DFT results

hybrid DFT (HSE06) gives the (112̄0) surface plane of Sn₄Pd₂Ir in R3̄m, No. 166 (slab thickness = 10.5 Å) a work function of 4.61 eV.
DFT (LDA) gives the (311) surface of fcc Ir in Fm-3m (6.9 Å film) a work function of 5.34 eV. In the lab, Ir (Fm-3m) shows a work function of 5.46 eV.
hybrid DFT (HSE06) gives the (101) surface of Sr2PdIn2Sn4 in I4/mmm (22.7 Å film) a work function of 3.80 eV.
vdW-DF predicts that the (010) surface of Sr3Ir2Ga4 in C2/m (4.5 Å film) has a work function of 2.35 eV.